Task: estimate the MS-PBEl result for tetragonal MnNi₃Lu₂Ge₄ in P4̄m2.
Answer: theoretical bandgap energy 0.0 eV

Task: estimate the LDA (VWN) result for trigonal Ge₃Sn₄ in P3̄m1.
Answer: DOS near EF (about ±0.2 eV) 0.519 states/eV per atom

Task: estimate the HSE06 result for monoclinic In₂Ca₃As₄ in C2/m.
Answer: mean atomic volume 26 Å3/atom

Task: estimate the vdW-DF result for trigonal Cu₄Ni₅Ge₂Sb in P3m1.
Answer: theoretical bandgap energy 0.0 eV

Q: What does evGW@r2SCAN give for orthorhombic Al₄Ga₂InP₇ in Imm2?
A: The theoretical direct band gap is 2.184 eV.

Q: What does rMS-RPBEl give for tetragonal Mg₃Zr₂Hf in I4/mmm?
A: The theoretical bandgap energy is 0.0 eV.

Task: estimate the HSE06 result for TiTaPt2AlCu3 in Pmm2 (-3% biaxial strain in the (001) plane).
Answer: DOS near EF (about ±0.2 eV) 0.398 states/eV per atom

Task: estimate the r2SCAN+D3(BJ) result for hexagonal Ti₃TaSe₆Te₂ in P6̄m2 (remark: doubtful: it includes the strain energy of another functional's geometry).
Answer: E_f -1.0 eV/atom

Task: estimate the HSE06 result for Pb2FeMoO6 in I4/m (remark: doubtful).
Answer: maximum local spin moment 4.067 μB

Q: What does PBEsol give for tetragonal Ag₃Co₄ in I4/mmm?
A: The min. optical phonon freq. at Γ (imag. as negative) is 66.00 cm-1.

Task: estimate the r2SCAN result for SrCaOsH6 in F-43m.
Answer: E_f -0.7 eV/atom

Q: What does rev-vdW-DF2 give for Ti3Te4 in R-3m?
A: The mean atomic volume is 25 Å3/atom.

Q: What does v2-sregTM give for GaAl3PSb3 in R3m?
A: The DOS near EF (about ±0.2 eV) is 0.033 states/eV per atom.

Q: What does HISS give for tetragonal Sm₄SbSe₃ in I4/mmm (remark: doubtful: the cells may be in different spin or electronic states, so their differences needn't come from the stated change)?
A: The maximum local spin moment is 5.847 μB.

Q: What does HISS give for cubic AgPt₄Ba in F4̄3m?
A: The DOS near EF (about ±0.2 eV) is 0.410 states/eV per atom.

Q: What does rev-vdW-DF2 give for trigonal MoTiSe₂Te₂ in P3m1 (remark: doubtful: the average over energy may be far from the value at the Fermi level itself, and can even change the other way)?
A: The DOS near EF (about ±0.2 eV) is 0.389 states/eV per atom.